First-principles data

compound; symmetry; method; remark; result; measured
Y2Co2I; P63/mmc; DFT-r2SCAN; the magnetic order is undecided; "largest atomic moment 1.68 μB; magnetisation 0.28 T; size of the spin polarisation at Fermi level 17 %; lead of parallel spins over the best other order 3 meV per magnetic atom"; -
B16 Mn5; P2/m; DFT-r2SCAN; -; formation energy -0.23 eV/atom; -
Ca1 F3 Rb1; I4/mcm; r²SCAN0; -; "calculated least direct gap 10.11 eV; density 3.50 g/cm³; energy above competing phases -9 meV/atom"; "Ca1 F3 Rb1 (cubic perovskite, Pm-3m): density = 3.429 g/cm³ (298 K, X-ray density); Ca1 F3 Rb1 (perovskite, Pm-3m): band gap = 10.8 eV (impurity luminescence excitation spectrum)"
Al2 Eu1 O7 Sb2; R32; DFT-r2SCAN; -; magnetic moment 0.58 μB/atom; -
Lu2TiAl3; R-3m; DFT-r2SCAN; -; "density 6.67 g/cm³; energy above competing phases -38 meV/atom; cohesive energy 4.50 eV/atom; states at Fermi level 0.53 per eV per atom"; -
Ag1 F6 Hf1 Rb1; Cc; DFT-r2SCAN; -; magnetic moment 0.00 μB/atom; -
Ba1 Ge2 Ru2; P6₂22; DFT-r2SCAN; -; "density 7.45 g/cm³; energy above competing phases 15 meV/atom; cohesive energy 5.00 eV/atom; states at Fermi level 0.20 per eV per atom"; -
S4 Sb1 Tl3; I4̄3m; HSEsol; -; calculated band gap 1.84 eV; -